Computed values

| crystal | symmetry | system | theory | displacement d_max of the most displaced host atom [angstrom] |
|---|---|---|---|---|
| CaTl3 | Pm-3m | neutral B interstitial, 32-atom cell | DFT (r2SCAN) | 0.233 |
| CaPtGe | P31m | neutral native platinum interstitial, 27-atom supercell | DFT (r2SCAN) | 0.748 |